crystal; symmetry; method; DOS within ~0.4 eV of EF [states/eV per atom]
Al3 Ca2 Pt1; R3̄m; sX-LDA; 0.413